Simulation summary

Compound; Symmetry; System; Theory; Remark; Result
VMo2NbSe8; P-6m2; neutral H interstitial, 36-atom cell; PBEsol+DMFT; -; "largest local d moment surviving at long times in the paramagnet 0.423 μB; max. d-shell μ_inst 1.857 μB"
Fe₃Ge; Pm3̄n; neutral Fe vacancy, 32-atom cell; PBEsol+DMFT; -; "largest local d moment surviving at long times in the paramagnet 1.986 μB; max. d-shell μ_inst 2.449 μB"
NiAlS2; I-42d; (110) surface, 5.5 Å film; PBEsol+DMFT; -; "largest local d moment surviving at long times in the paramagnet 0.878 μB; max. d-shell μ_inst 1.076 μB"
NiSi; Pmmn; Co substituting for Si, 12.5% Co; PBEsol+DMFT; -; "largest local d moment surviving at long times in the paramagnet 0.615 μB; max. d-shell μ_inst 1.466 μB"
V₁₀Mo; C2/m; (100) face, 5.3 Å film; PBEsol+DMFT; -; "largest local d moment surviving at long times in the paramagnet 0.836 μB; max. d-shell μ_inst 2.202 μB; quasiparticle mass renormalization 1.592"
σ-Ni2P2O7; P21/c; (010) surface, 4.9 Å film; PBEsol+DMFT; not the ground state; "largest local d moment surviving at long times in the paramagnet 1.913 μB; max. d-shell μ_inst 1.936 μB"
cubic perovskite BaMoO3; Pm-3m; K substituting for Ba, 25% K; PBEsol+DMFT; -; "largest local d moment surviving at long times in the paramagnet 0.374 μB; max. d-shell μ_inst 1.728 μB"
W₃MoN₄; Pmn2₁; (010) face, 11.4 Å film; PBEsol+DMFT; -; "largest local d moment surviving at long times in the paramagnet 0.142 μB; max. d-shell μ_inst 1.726 μB; quasiparticle mass renormalization 1.053"
β-BiTaO₄; -; Co substituting for Ta (site 1 of 2), 1 in 4; PBEsol+DMFT; -; "largest local d moment surviving at long times in the paramagnet 1.941 μB; max. d-shell μ_inst 2.309 μB"
Hf₂V₂C₃N; Pmmm; neutral vanadium vacancy (next to 4 C and 2 N), 32-atom cell; PBEsol+DMFT; -; "largest local d moment surviving at long times in the paramagnet 0.525 μB; max. d-shell μ_inst 1.790 μB"
MnCuGa; P6̄2m; Cd substituting for Ga, 1 in 9; PBEsol+DMFT; -; "largest local d moment surviving at long times in the paramagnet 3.224 μB; max. d-shell μ_inst 3.431 μB"
Fe₅Sb₄; I4/m; neutral Sb vacancy, 27-atom cell; PBEsol+DMFT; -; "largest local d moment surviving at long times in the paramagnet 2.010 μB; max. d-shell μ_inst 2.443 μB"